DFT results

| Crystal | Space group | Theory | Energy relative to the composition-weighted average of SiO2 and TiO2 in their I-42d forms [meV/atom] |
|---|---|---|---|
| TiSiO4 | I-4 | LDA | 6.832 |